Simulation summary

Task: estimate the PBE+D3(BJ) result for a neutral missing gallium atom in trigonal In₃GaN₄ (indium gallium nitride) (space group #156) (32-atom supercell).
Answer: calculated energy separation between the highest filled and lowest empty states 0.050 eV

Q: What does r2SCAN give for rhombohedral graphite (C) (space group R-3m) (remark: doubtful: the k-points may have missed a band edge, or a crossing of bands)?
A: The calculated energy separation between the highest filled and lowest empty states is 0.018 eV.

Task: estimate the PBE result for a neutral aluminum-on-gallium antisite defect (site 2 of 3) in trigonal AlAs₂Bi₂Ga₃ (space group #156) (32-atom supercell).
Answer: calculated energy separation between the highest filled and lowest empty states 0.000 eV

Q: What does PBE give for a neutral missing gallium atom (next to 1 As and 3 Sb) in trigonal AsGa₂Sb (space group #156) (36-atom supercell)?
A: The calculated energy separation between the highest filled and lowest empty states is 0.000 eV.

Task: estimate the LDA result for a neutral missing silicon atom in tetragonal GeSi₂Sn (space group #115) ((001)-oriented, in-plane biaxial strain of +2%, supercell size 32 atoms).
Answer: calculated energy separation between the highest filled and lowest empty states 0.000 eV

Task: estimate the rev-vdW-DF2 result for arsenic at the sulfur position (next to 3 Zr) in trigonal HfZrS₄ (hafnium zirconium sulfide) (space group #164) (substituted fraction x = 1/16).
Answer: calculated energy separation between the highest filled and lowest empty states 0.000 eV

Q: What does optB88-vdW give for boron at the germanium position in trigonal As₂Ge₂Te₅ (space group #164) (substituted fraction x = 1/8) (remark: doubtful: the moment doesn't fit the electron count, so bands are partly filled on this k-mesh)?
A: The calculated energy separation between the highest filled and lowest empty states is 0.000 eV.

Q: What does LDA give for a neutral missing arsenic atom (next to 4 Ga) in monoclinic InGa₂Al₂As₅ (indium gallium aluminum arsenide) (space group #8) (30-atom supercell)?
A: The calculated energy separation between the highest filled and lowest empty states is 0.000 eV.

Q: What does B3LYP give for a neutral Te-on-Cd antisite in MgCd2STe2 (space group I-4m2) (30-atom cell)?
A: The calculated energy separation between the highest filled and lowest empty states is 1.235 eV, the net spin magnetization integrated over the cell is 2 Bohr magnetons and the largest on-site spin moment is 0.635 Bohr magnetons.

Q: What does revPBE+D3(BJ) give for bismuth at the selenium position in wurtzite cadmium selenide (substituted fraction x = 1/18)?
A: The calculated energy separation between the highest filled and lowest empty states is 0.000 eV.

Q: What does PBE give for a neutral missing gallium atom (2-fold site) in tetragonal Ru-Ga compound RuGa₃ (space group #136) (32-atom supercell)?
A: The calculated energy separation between the highest filled and lowest empty states is 0.000 eV.

Q: What does PBE give for a neutral Zr vacancy (site 3 of 4) in ZrSnC2 (space group P3m1) (48-atom cell)?
A: The calculated energy separation between the highest filled and lowest empty states is 0.000 eV.

Task: estimate the PBEsol result for a neutral missing silicon atom in 3C-silicon carbide (32-atom supercell).
Answer: calculated energy separation between the highest filled and lowest empty states 0.000 eV

Q: What does PBE give for tungsten at the molybdenum position in hexagonal KMo₃S₃ (potassium molybdenum sulfide) (space group #176) (substituted fraction x = 1/12)?
A: The calculated energy separation between the highest filled and lowest empty states is 0.000 eV.

Task: estimate the r2SCANh result for monoclinic Al₆C₂N₁₃Sc₉ (space group #8) (well-separated dopants) (remark: doubtful: the moment doesn't fit the electron count, so bands are partly filled on this k-mesh).
Answer: calculated energy separation between the highest filled and lowest empty states 0.000 eV, net spin magnetization integrated over the cell 0.750 Bohr magnetons and largest on-site spin moment 0.324 Bohr magnetons

Task: estimate the PBEsol result for Ga substituting for Cd (next to 3 Se and 1 Te) in Cd4SSeTe2 (space group R3m) (1 in 16).
Answer: calculated energy separation between the highest filled and lowest empty states 0.000 eV

Task: estimate the mBJ result for nitrogen at the oxygen position (site 1 of 3) in orthorhombic GeO₈Si₃ (space group #65) (substituted fraction x = 1/16).
Answer: calculated energy separation between the highest filled and lowest empty states 3.679 eV

Task: estimate the PBE result for tetragonal AsIn₆Sb₅ (space group #115).
Answer: calculated energy separation between the highest filled and lowest empty states 0.000 eV

Q: What does PBEsol give for a neutral In-on-P antisite (site 5 of 6) in In2Ga3AlP6 (space group P3m1) (36-atom cell)?
A: The calculated energy separation between the highest filled and lowest empty states is 0.000 eV.

Q: What does GFN1-xTB (tight binding) give for a neutral Si vacancy in Ge3Si (space group P-6m2) (32-atom cell)?
A: The calculated energy separation between the highest filled and lowest empty states is 0.000 eV.

Q: What does HSE03 give for a neutral Cl vacancy in H4FeO2Cl2 (space group C2/m) (36-atom cell)?
A: The calculated energy separation between the highest filled and lowest empty states is 1.486 eV, the net spin magnetization integrated over the cell is 15 Bohr magnetons and the largest on-site spin moment is 3.677 Bohr magnetons.

Task: estimate the HSE06 result for carbon at the nitrogen position (site 4 of 4) in orthorhombic Pb₃Hf₃N₈ (lead hafnium nitride) (space group #44) (substituted fraction x = 1/16).
Answer: calculated energy separation between the highest filled and lowest empty states 0.000 eV

Q: What does PBEsol give for a neutral antimony self-interstitial in monoclinic As₅Ga₇PSb (space group #8) (42-atom supercell)?
A: The calculated energy separation between the highest filled and lowest empty states is 0.000 eV.

Task: estimate the PBE result for InGaPAs (space group R3m).
Answer: calculated energy separation between the highest filled and lowest empty states 0.155 eV